According to HSE06@PBE, a sheet of Pt2Se3S has an electron affinity of 4.2 eV. At the PBEsol level, a sheet of GaS shows an electron affinity of 3.8 eV.